{"formula": "amorphous InGaZnO4", "case": "O atom (bonded to 2 In, 1 Ga and 1 Zn; to 3 In, 1 Ga and 1 Zn without the defect; 3.96 Å from the defect) at an O vacancy holding one H (charge -1; as H on metal; the missing O was bonded to 1 In, 1 Ga and 2 Zn; nearest metals Ga at 1.7 Å, Zn at 2.0 Å, Zn at 2.4 Å, In at 3.1 Å and Ga at 3.2 Å)", "xc": "r2SCAN meta-GGA", "remark": "such values missed their lab check; a learned potential made the glass; it may ionize in a larger cell; metals trap two of the electrons, and in HSE06 such forms are almost never as stable as charge +1", "¹⁷O C_Q [MHz]": 1.77, "EFG asymmetry parameter η": 0.72}
{"formula": "monoclinic HfO₂", "sg": "P2₁/c, monoclinic", "case": "Hᵢ–Hᵢ center, charge state 0, C1 symmetry", "xc": "r2SCAN meta-GGA", "H–H bond length at the defect [Å]": 0.742, "total magnetic moment (spin contribution) [μB]": 0}
{"formula": "cyclo[C(CH₂CH₃)CHCH(O)CHCH]* → EtCp* + O* on Ru(101̄1)", "xc": "rev-vdW-DF2", "remark": "this method missed its lab check", "Ea from the adsorbed reactant [eV]": 0.54}
{"formula": "antipolar orthorhombic (Pbca) Hf0.5Zr0.5O2 with Ti on 6.25% of the cation sites", "case": "clamped to the polar phase's (001) plane at 0% biaxial strain, in its own lowest orientation, one quasi-random Hf15Zr15Ti2O64 cell", "xc": "r2SCAN+rVV10", "average Bader charge of Ti [e]": 2.36, "average Bader charge of Hf [e]": 2.73, "average Bader charge of Zr [e]": 2.69, "average Bader charge of O [e]": -1.34}
{"formula": "the first transition state in the aqueous cleavage of the Si-H bond of Si(OSiH3)3-H (a cluster model of silicon's native oxide) by NH2O⁻", "case": "3 further explicit waters, etchant at 1 mol/L, associative path; at this point: Si-O forms", "xc": "B3LYP-D4/C-PCM", "distance between the central Si and the leaving H [Å]": 1.460, "imaginary-mode frequency νi (magnitude) [cm^-1]": 44, "length of the forming Si–O bond [Å]": 2.778, "angle between the incoming and leaving groups at the reaction center [deg]": 68}
{"formula": "α-quartz SiO2(10-10) with 7.6 vicinal silanols per nm²", "case": "band of the O-H stretch of weakly hydrogen-bonded OH bonded to Si (5 modes per cell), cell area 1.3 nm²", "xc": "r2SCAN+rVV10", "⟨d⟩ of the stretching bonds [Å]": 0.971, "k∥ (Cartesian, interatomic, along the bond) [eV/Å²]": 45.6, "H-bond contact distance between H and O [Å]": 2.20}
{"formula": "ZnO", "case": "Mo_Zn defect", "xc": "G0W0@r2SCAN + r2SCAN relaxation energies", "remark": "less sure for a partly filled d or f shell; an unsure finite-size correction; the host's gap may be too narrow; not converged with the cell's size; not checked against measurements", "ε(3+/4+) − Ev [eV]": 0.62}
{"formula": "amorphous gallium zinc oxide with an atomic Ga:Zn ratio of 1:1", "case": "O atom (bonded to 2 Ga and 2 Zn; 2.79 Å from the defect) at an O vacancy holding one H (charge -1; as H on metal; the missing O was bonded to 3 Ga; nearest metals Ga at 1.8 Å, Ga at 1.9 Å, Ga at 2.3 Å, Zn at 3.1 Å and Zn at 3.2 Å)", "xc": "LAK on r2SCAN geometries", "remark": "such values missed their lab check; a learned potential made the glass; metals trap two of the electrons, and in HSE06 such forms are almost never as stable as charge +1", "¹⁷O C_Q [MHz]": -2.35}
{"formula": "diamond (C)", "case": "Ti_C defect", "xc": "DD-RSH-CAM", "remark": "this method missed its lab check", "max. stable charge state q [e]": 1, "q_min (lowest stable charge state) [e]": -1}
{"formula": "GaN", "sg": "P6₃mc, hexagonal", "case": "Al on Ga's site at the I1 stacking fault on (0001), in the q = 0 charge state", "xc": "r2SCAN meta-GGA", "remark": "not checked against measurements", "segregation energy at the site closest to the fault plane (negative = bound) [eV]": 0.001, "E_seg at the most stable site near the fault, negative for binding [eV]": 0.000, "change in fault energy per 1% of sites, estimated for a dilute random solid solution [mJ/m²]": 0.3}
{"formula": "third intermediate in the aqueous cleavage of the Si-N bond of Si(NH2)F2-NH2 (a cluster model of silicon nitride) by acid hydrolysis with H3O⁺", "case": "3 further explicit waters, etchant at 1 mol/L, associative path; at this point: adduct", "xc": "B3LYP-D4/C-PCM", "distance between the central Si and the leaving N [Å]": 1.749, "d(Si–O) of the new bond [Å]": 1.672, "bond angle between the newly attached and departing groups [deg]": 121}
{"formula": "c-CH(SiI)CHCHCHCH adsorbed on the Si-terminated h-MoSi₂(101̄1) surface", "xc": "rev-vdW-DF2", "remark": "this method missed its lab check", "ΔE_form (ref. HI(g), SiH₄(g), CH₄(g), H₂(g)) [eV]": 3.08}
{"formula": "•Ga≡N3 defect near the interface of Si₃N₄ on polar-face GaN", "case": "distance from interface 1 0.6 Å, within GaN, (0001) Ga-face in contact with Si₃N₄", "xc": "TASK", "remark": "one site in one model; the same calculation in HSE06 failed its lab check on Si and SiC", "Fermi level position above the GaN VBM where the stable charge state changes between +1 and 0 [eV]": 2.06, "Fermi level position above the GaN VBM where the stable charge state changes between 0 and -1 [eV]": 2.82}
{"formula": "Ni₂Si", "sg": "Pnma, orthorhombic", "case": "slip by [010] on (101), 0.77 Å gap between the atomic planes sheared past each other, unit cell with b < a < c", "xc": "LDA on r2SCAN geometries", "remark": "not checked against measurements", "unstable SFE with out-of-plane relaxation only [mJ/m²]": 1999}
{"formula": "clean (110) surface of InP", "case": "surface In atom (bonded to 3 P, and to O of the adsorbate; 0.5 Å below the adsorbate-free surface's top heavy atom) beside intact adsorbed MeOH, surface coverage 0.68 nm⁻²", "xc": "r2SCAN ΔSCF on r2SCAN+rVV10 geometries", "remark": "its lab check passed, but had no case like this", "In 3d5/2 CLS relative to the substrate component [eV]": 0.12, "initial-state term of ΔEB(In 3d5/2) relative to the substrate line [eV]": -0.15, "final-state (screening) contribution to the In 3d5/2 binding energy shift from the substrate line [eV]": 0.27}
{"formula": "second transition state in the aqueous cleavage of the Si-O bond of Si(OSiH3)2(OH)-OSiH3 (a cluster model of SiO2) by NH2OH (by its O)", "case": "3 further explicit waters, etchant at 1 mol/L, associative path; at this point: H transfer", "xc": "B3LYP-D4/C-PCM", "distance between the central Si and the leaving O [Å]": 1.844, "imaginary-mode frequency νi (magnitude) [cm^-1]": 411}